InLa$_{4}$Zn$_{2}$ (space group #166) was studied in DFT-PBEsol, where its average volume per atom equals 28.2 Å^3/atom.

Hf$_{2}$O$_{6}$PbSr (space group #123) was studied in SevenNet-0 (machine-learned potential), where its C44 equals 71.32 GPa, its ν (Hill average) equals 0.278, its longitudinal wave velocity of the polycrystalline aggregate equals 5.709 km/s, its polycrystalline transverse sound velocity equals 3.168 km/s and its Θ$_{D}$ (elastic) equals 433.2 K.

Rh6Pt (space group C2/m) was studied in r2SCAN+rVV10, where its formation enthalpy equals -0.01 eV/atom.

Al$_{4}$Co$_{2}$CuIr (space group #166) was studied in LAK (remark: doubtful: it includes the strain energy of another functional's geometry), where its formation enthalpy equals -0.50 eV/atom.

InAlS3 (space group P63/mmc) was studied in HSE06@PBE, where its theoretical minimum direct energy gap equals 2.211 eV.

tetragonal cesium superoxide (under biaxial strain of -1.2% in the (001) plane) was studied in DFT (r2SCAN), where its lattice strain perpendicular to the (001) planes equals 0.185 %.

Within MACE-MPA-0 (machine-learned potential), Y8AsP3Sb4 (space group I4/mmm) is found to have an average volume per atom of 26.8 Å^3/atom.

Within SevenNet-l3i5 (machine-learned potential), perovskite-type Mn4C (uniaxial strain ε = +3.6% along [001]) is found to have an energy relative to the unstrained structure of 11.72 meV atom⁻¹ and a uniaxial normal stress (compression negative) of 7.797 GPa.